Computed values

RuCu (space group P4/nmm); HSE06; electronic DOS in a window of about ±0.2 eV centered on the Fermi energy 0.644 states/eV per atom; mean magnitude of the group velocity on the Fermi surface 5.263 10⁵ m/s
CsGeO₆I (space group P312); LAK; atomic volume 16.9 A^3/atom
RbAgZnS₂ (space group C2/c); PBEsol; lowest zone-center optical phonon frequency (negative if imaginary) 36.87 cm⁻¹
CuAg2C3N3S3 (space group Cm); PBEsol; static dielectric constant 5.8